| Formula | Symmetry | Theory | Field gradient Vzz (Pt) [×10²¹ V/m²] | Field gradient's asymmetry (Pt) |
|---|---|---|---|---|
| NbRhPt2 | P4/mmm | r²SCAN | -6.68 | 0.38 |